First-principles data

r²SCAN+rVV10 run on (001) CaLa₄N₄H surface in I4/m finished: γ_surf = 0.84 J m-2